Computed values

DFT-r2SCAN predicts that La2Au4Zn2GaSn [C222] has a length of lattice vector a of 6.266 angstrom, a b of 11.22 angstrom, a lattice constant c of 6.199 angstrom, a crystallographic density Dx of 10.55 g/cc and an average nearest-neighbor distance of 2.738 angstrom. DFT-r2SCAN gives Ag3TeO4F [P-43m, no. 215] a cell volume per atom of 16 Å³ per atom. DFT (LDA) gives Cs2KMoBrF5 [I4mm, no. 107] a magnetization M of 0.3 μB per atom. DFT-HSE06 gives BeMg3Se4 [R3m, no. 160] a computed lowest direct bandgap of 3.582 eV.